Calculated properties

When AlN:B (8.33 cat%), layered hexagonal structure with the layers fixed flat (film constrained in plane to the (0001) net of the wurtzite phase, equibiaxial strain -1%, alloy modeled by one Al44B4N48 SQS) is calculated with HSE06 on r2SCAN+rVV10 geometries (remark: this method missed its lab check), the calculated band gap (counting any defect levels) is 5.03 eV.

When wurtzite AlN co-doped with Ca (33.3% of cation sites) and Ta (16.7% of cation sites) (fully relaxed Al24Ca16Ta8N48 supercell, one special quasi-random structure) is calculated with HSE06 on r2SCAN+rVV10 geometries (remark: this method missed its lab check), the calculated band gap (counting any defect levels) is 2.56 eV.

When monoclinic La:ZrO2 (space group P21/c) with 6.25% La on the cation sublattice, 1.56% compensating vacancies on the O sublattice and sequential dopant filling of adjacent cation layers perpendicular to the polar phase's c axis (Zr30La2O63 cell at its equilibrium lattice parameters) is calculated with HSE06 on r2SCAN+rVV10 geometries (remark: not checked against measurements), the calculated band gap (counting any defect levels) is 4.96 eV.

We ran HSE06 on r2SCAN+rVV10 geometries on tetragonal (P42/nmc) ZrO2 with La on 6.25% of the cation sites, Ti on 3.12% of the cation sites and compensating vacancies on 1.56% of the O sites (stress-free, one quasi-random Zr29La2TiO63 cell) (remark: not checked against measurements) and found that its calculated band gap (counting any defect levels) is 5.30 eV.

When CaZrO3 perovskite (pseudomorphic (110) layer, equibiaxial strain 0%, crystal symmetry P-1) is calculated with HSE06 on r2SCAN+rVV10 geometries (remark: not checked against measurements), the calculated band gap is 5.63 eV.

When wurtzite ZnO with La on 12.5% of the cation sites and compensating vacancies on 6.25% of the cation sites (stress-free, one quasi-random Zn39La6O48 cell) is calculated with HSE06 (remark: this method missed its lab check), the calculated band gap (counting any defect levels) is 2.78 eV.

When a (110) superlattice of rutile TiO2 and HfO2 (3 and 1 cation planes in turn, stress-free, space group Pm) is calculated with HSE06 on r2SCAN+rVV10 geometries (remark: not checked against measurements; the rutile cell can't hold a distortion that may lower it), the calculated band gap is 3.71 eV.

We ran HSE06 on Ti-doped t-ZrO2 (P42/nmc, 9.38% Ti on cation sites) (fully relaxed Zr29Ti3O64 supercell, one special quasi-random structure) (remark: not checked against measurements) and found that its calculated band gap (counting any defect levels) is 5.23 eV.

We ran HSE06 on r2SCAN+rVV10 geometries on polar o-ZrO2 co-doped on the cation sublattice with La (12.5%) and Ta (12.5%) (zero stress, one Zr24La4Ta4O64 SQS supercell, coherent switching path through the t-phase) (remark: the polar phase is strongly distorted) and found that its calculated band gap (at the transition state) is 5.37 eV.

When zinc blende GaN (at its own relaxed lattice constants) is calculated with LDA (remark: the same calculation in HSE06 missed its lab check), the calculated band gap is 1.95 eV.

When polar o-HfO2 co-doped on the cation sublattice with La (3.12%) and Ta (3.12%) (zero stress, one Hf30LaTaO64 SQS supercell, coherent switching path through the t-phase) is calculated with HSE06 on r2SCAN+rVV10 geometries, the calculated band gap (at the transition state) is 5.55 eV.

We ran HSE06 on r2SCAN+rVV10 geometries on a 180° ferroelectric domain wall lying in the (10-10) plane of wurtzite AgI (IDB* wall with zigzag geometry) (remark: not checked against measurements; small changes of the gap are unreliable) and found that its calculated band gap (of a single domain, on the supercell's k-mesh) is 2.53 eV, its calculated band gap (with the walls, on the supercell's k-mesh) is 2.42 eV, its valence band edge relative to a single domain's is -0.04 eV and its conduction band edge relative to a single domain's is -0.15 eV.